Calculated properties

r2SCAN predicts that P at the coincidence boundary between Mo (110) and hexagonal wurtzite AlN (000$\bar{1}$) terminated by N (optimal segregation site, A = 0.84 nm² per solute, coincidence lattice of 6:5 surface meshes, azimuthal rotation 19.5°, AlN strained by 1.4% and -0.6%) (remark: an idealized interface, with no sites tried inside the AlN) has a r$_{min}$(P–Mo) measured from the solute of 2.40 Å, a r$_{min}$(P–N) measured from the solute of 2.95 Å, a r$_{min}$(P–Al) measured from the solute of 2.96 Å, a P solute charge from Bader analysis of -0.98 e and a Voronoi volume of the P solute of 14.4 Å3.